{"formula": "Zn4V2O9", "sg": "P21", "xc": "r2SCAN+U", "density ρ [g/cc]": 4.67, "E_compound − E_competing phases [meV atom⁻¹]": 8}
{"formula": "VFeSi", "sg": "P6̄2m", "xc": "r²SCAN", "density ρ [g/cc]": 6.10, "E_compound − E_competing phases [meV atom⁻¹]": 16, "cohesive energy (E_coh) [eV per atom]": 5.09, "total density of states (TDOS) at EF [per eV per atom]": 0.66}
{"formula": "Na₃AsS₃", "sg": "P2₁3", "xc": "r2SCAN+rVV10", "density ρ [g/cc]": 2.63, "E_compound − E_competing phases [meV atom⁻¹]": -56, "cohesive energy (E_coh) [eV per atom]": 3.26, "lab value": "density 2.47 g/cm³"}
{"formula": "LaPt₂Al₂", "sg": "Cmme", "case": "no spin", "xc": "r²SCAN", "density ρ [g/cc]": 9.94, "cohesive energy (E_coh) [eV per atom]": 5.69, "total density of states (TDOS) at EF [per eV per atom]": 0.482}